* LaAcCoAlO<sub>6</sub> (P4/nmm, no. 129): r2SCAN magnetic moment 0.00 μB per atom
* Hf<sub>4</sub>Si<sub>3</sub>As<sub>5</sub> (Pm, no. 6): r2SCAN magnetic moment 0.00 μB per atom
* CaCdFeGaO<sub>5</sub> (P2<sub>1</sub>2<sub>1</sub>2<sub>1</sub>, no. 19): r²SCAN+U magnetic moment 0.00 μB per atom
* LiMgZr<sub>2</sub>Pd<sub>2</sub> (P4mm, no. 99): r2SCAN magnetic moment 0.00 μB per atom
* Nb<sub>2</sub>RuPt (P4/mmm, no. 123): r2SCAN magnetic moment 0.00 μB per atom
* Nb3W2Si3C (C2/m): r²SCAN+rVV10 magnetic moment 0.00 μB per atom
* Ca<sub>7</sub>Sc<sub>2</sub>O<sub>10</sub> (Cmcm, no. 63): r2SCAN magnetic moment 0.00 μB per atom
* Ba<sub>4</sub>Ni<sub>3</sub>O<sub>10</sub> (Cmce, no. 64): r2SCAN magnetic moment 0.00 μB per atom